{"compound": "Hf3 O8 Zr1", "space_group": "I-42m", "system": "(114) slab, terminated by half a plane of O, with half a plane of O and 2 Hf beneath, from the bulk band edges", "method": "HSE06", "ionization energy [eV]": 9.05}
{"compound": "CoCrB", "space_group": "I4/mcm", "system": "random alloy", "method": "r2SCAN", "E_form [eV/atom]": -0.16}
{"compound": "Ca5SeS4", "space_group": "C2/m", "system": "N on Se's site", "method": "r2SCAN with HSE06 band edges", "ZPL (e⁻ capture at q = 0) [eV]": 2.01, "relaxation energy E_rel (electron capture, initial charge 0) [eV]": 0.87, "average phonon energy for electron capture in charge state 0 [meV]": 27, "lower-bound estimate of the Huang–Rhys parameter S for electron trapping in charge state 0": 32.3, "classical activation energy for non-radiative electron capture by a centre of charge 0 [eV]": 0.38, "PL peak position for radiative electron capture by the 0 charge state [eV]": 1.14}
{"compound": "B2 C2 Ca1", "space_group": "I4/mcm", "system": "Li_Ca defect", "method": "r2SCAN with HSE06 band edges", "E(0/−) - E_VBM [eV]": 0.02, "E_CBM - E(0/−) [eV]": 0.97}
{"compound": "Sr2TbAlSe5", "space_group": "Cmc21", "system": "F on Se's site, site 4a at 0 0.5 0.91", "method": "HSE06", "remark": "4f levels left out", "E(+/0) - E_VBM [eV]": 2.42, "E_CBM - E(+/0) [eV]": 0.04}
{"compound": "B6 Ge2 O16 Sr3", "space_group": "P-1", "system": "Be_B defect, site 2i at 0.27 0.74 0.3, in the growth that favours it most", "method": "r2SCAN with HSE06 band edges", "remark": "further charges may be stable", "defect formation energy at mid-gap [eV]": -0.20}
{"compound": "Mg5 S1 Se4", "space_group": "Immm", "system": "(010) slab, Mg5 S1 Se4-terminated, with Mg5 S1 Se4 beneath", "method": "r2SCAN", "E_surf [J/m2]": 0.41}
{"compound": "A15 Zr3Au", "space_group": "Pm-3n", "system": "neutral Va_Zr defect, Zr-rich", "method": "r2SCAN", "formation energy [eV]": 2.26}